DFT results

Q: What does HISS give for C₁₀H₂₄Cu₂N₄O₈ (P1̄, triclinic) (1 GPa) (remark: not the ground state)?
A: The magnetic moment is 0.04 μB/atom.

Q: What does HISS give for Cr2 O5 Sr1 (P2₁/m, monoclinic) (lattice fixed to that of SrV₂O₅) (remark: doubtful)?
A: The magnetic moment is 0.00 μB/atom.

Task: estimate the HSE06 result for As2 Ca2 Cl2 O1 Ti2 (I4/mmm, tetragonal) (+1.5% biaxial strain in (001), no Poisson relaxation).
Answer: magnetic moment 0.22 μB/atom

Q: What does TM give for Mn1 O4 Rb3 (I4̄2m, tetragonal)?
A: The magnetic moment is 0.25 μB/atom.

Q: What does r2SCAN give for Cl1 O4 Sb2 Sm1 (P4/mmm, tetragonal)?
A: The magnetic moment is 0.62 μB/atom.

Task: estimate the PBEsol result for Bi3 Ni1 Rh4 Sr2 (P4̄m2, tetragonal).
Answer: magnetic moment 0.06 μB/atom

Q: What does LDA (VWN) give for Ag5 Al1 Mn1 (P4/mmm, tetragonal)?
A: The magnetic moment is 0.00 μB/atom.

Task: estimate the r²SCAN+SOC result for Al5 Mn3 (P4/mmm, tetragonal).
Answer: magnetic moment 0.89 μB/atom